Calculations on the etch step (*O)SiCl3 + HCl(g) → *OH + SiCl4(g) (HCl breaking the last Si-O back bond; once the site has reacted with 1 HCl) on geminal-silanol-terminated α-quartz SiO2(0001) (9.7 OH nm⁻²) (computational cell spanning 1.44 nm² in the surface plane) with HSE06-D3(BJ)//r2SCAN+rVV10 (remark: r2SCAN+rVV10 missed its lab check on barriers; a higher saddle may lie on the way) yield a barrier height ΔE‡ above the adsorbed pre-reaction complex of 2.27 eV, an ETS (relative to separated reactants) of 1.92 eV and a reverse barrier from the adsorbed products of 2.43 eV.